Formula	Symmetry	Method	Energy of formation [eV per atom]
Ba-Pd-Ag-Au compound BaPdAgAu	R3m	r2SCAN	-0.47
tin tantalum vanadium oxide (SnTaV2O8)	Cmmm	r2SCAN+U	-2.54